DFT results

compound, symmetry, theory, remark, result
Rb2LaPmSe4, P2/m, hybrid DFT (HSE06), 4f levels left out, calculated band gap 2.80 eV
triclinic MgMn2(PO4)2F2, P1, hybrid DFT (HSE06), -, highest Mn on-site moment magnitude within atom-centered spheres 3.31 μ_B